Simulation summary

PBEsol on r2SCAN geometries predicts that Cu on W's site in amorphous WN (mean over sites) (remark: not checked against measurements; a learned potential made the glass) has a substitutional formation energy referenced to bulk Cu and bulk W of 1.33 eV.
HSE06 (partly with r2SCAN force constants) + Boltzmann transport (3- and 4-phonon and isotope scattering) gives zincblende GeSi (F-43m, cubic) (ordered structure model) (remark: not checked against measurements; the real, disordered material conducts heat much less well) a lattice thermal conductivity κL at 200 K of 201 W/m-K, a lattice thermal conductivity κL at 300 K of 133 W/m-K, a lattice thermal conductivity κL at 400 K of 99.2 W/m-K and a lattice thermal conductivity κL at 600 K of 64.3 W/m-K.
PBEsol + transition-state theory with r2SCAN vibrations gives Ru_Si-V_Si pair in Ru2Si (Pnma, orthorhombic) (remark: the same calculation in r2SCAN missed its lab check on diffusion in compounds; its lowest form is Ru vacancy plus 2 × Ru on Si's site; a lower path may exist) a lg D of the migrating defect in the [100] direction (a axis), D in cm² s⁻¹, 300 °C of -33.7.
HSE06 on r2SCAN+rVV10 geometries gives a t-ZrO2 (110) slab in vacuum (P42/nmc, 6 cation layers) (indexing cell 3.6 Å × 3.6 Å × 5.2 Å, HCl uptake of 2 per 26 Å² per side) (remark: not checked against measurements; it may have no barrier to the lower form; sensitive to the arrangement of H; only metastable; the k-mesh can miss a band edge) an E_vac − E_VBM averaged over both surfaces of 8.73 eV, a mean electron affinity of the two faces of 3.92 eV and a calculated bandgap energy (counting any surface states) of 4.80 eV.